Computed values

[r2SCAN ΔSCF on r2SCAN+rVV10 geometries] fluorinated m-HfO2(-111) at a coverage of 18.3 F atoms nm⁻², C atom (bonded to 3 H and C, and to Hf of the surface) of intact adsorbed AlMe2(OiPr), coverage = 0.76/nm2 (remark: its lab check passed, but had no case like this; the surface is metastable, as it has a lower form; a bond of the surface opens): C 1s BE (vs. E_vac of the adsorbate-free surface, one-point calibration to experiment) = 292.32 eV
[PBEsol ΔSCF on r2SCAN+rVV10 geometries] silanol-terminated SiO2 (α-cristobalite, (101) face) with 4.9 single ≡Si–OH sites per nm², C atom (in C4H12NO3Si; bonded to 2 H, N and C; one of 2 alike) of the adsorbed product of the step O-SiH2(NEt2)* + O3 → O-SiH(NEt2)(OOOH)* (earlier: SiH2(NEt2)2 binds at O-H and loses NEt2 as HNEt2), coverage = 0.61/nm2 (remark: its lab check passed, but had no case like this; the product may have lower forms): C 1s BE (vs. E_vac of the adsorbate-free surface, one-point calibration to experiment) = 291.14 eV
[RPBE ΔSCF on r2SCAN+rVV10 geometries] H-covered Ru(0001) (θ = 1 ML, fcc sites), C atom (bonded to 2 H and C, and to 2 Ru of the surface) of intact adsorbed C2H2, coverage = 0.99/nm2 (remark: at best metastable, as a reacted form is lower; a bond of the surface opens): C 1s BE (vs. E_F, one-point calibration to experiment) = 283.96 eV